[r²SCAN+rVV10] a free-standing (101) film of 5 cation layers cut from tetragonal (P42/nmc) ZrO2, indexed on a 3.6 × 3.6 × 5.2 Å cell, at +3% biaxial strain, bare (remark: not checked against measurements; it may have no barrier to the lower form; only metastable): average bond length d_avg in cation layer 1 from the surface (mean of both sides of the slab) = 2.128 Å, average bond length d_avg in cation layer 2 from the surface (mean of both sides of the slab) = 2.145 Å, average bond length d_avg in cation layer 3 from the surface (mean of both sides of the slab) = 2.150 Å
[r²SCAN+rVV10] free-standing HfO2 slab (parent phase: monoclinic P21/c, orientation: (-111), cation layers: 5), 2 O removed per 44 Å² of each surface, with 2 F added in place of each (remark: not checked against measurements): average bond length d_avg in cation layer 1 from the surface (mean of both sides of the slab) = 2.110 Å, average bond length d_avg in cation layer 2 from the surface (mean of both sides of the slab) = 2.127 Å, average bond length d_avg in cation layer 3 from the surface (mean of both sides of the slab) = 2.126 Å